At the HSE06 level, AlNbO4 (space group I-4m2) (started as I-4m2) (remark: doubtful) shows an average electron effective mass of 0.56 m_0.
According to r2SCAN, HgCd3S2Se2 (space group Pmm2) has a ΔEf of -0.65 eV atom⁻¹.
At the Hartree-Fock level, vanadium pentafluoride (space group #85) shows a calculated Eg (direct) of 15.59 eV.
According to vdW-DF-C09, Na2TlBiI4Br2 (space group P1) (remark: doubtful) has an average electron effective mass of 0.81 m_0.